CuGePSe (space group R3m, rhombohedral), Se_Cu⁰, supercell of 28 atoms by r2SCAN meta-GGA => DOS within ~0.4 eV of EF 0.292 states/eV per atom
BaLa₂Co (space group P3̄m1, trigonal) by MACE-MPA-0 (machine-learned potential) => softest optical mode frequency at q = 0 (negative if unstable) 16.34 cm^-1
hexagonal Ti₅Si₃, Cu_Si, 8.33% Cu doping by DFT-LDA => DOS within ~0.4 eV of EF 0.791 states/eV per atom
1T-TiSe₂, Mo_Ti, 1 out of 9 by r2SCAN+rVV10 => DOS within ~0.4 eV of EF 0.287 states/eV per atom, spin polarization near the Fermi level 23.10 %, net magnetic moment of the simulation cell (spin only) 2.252 Bohr magnetons, largest atomic spin magnetic moment 1.583 Bohr magnetons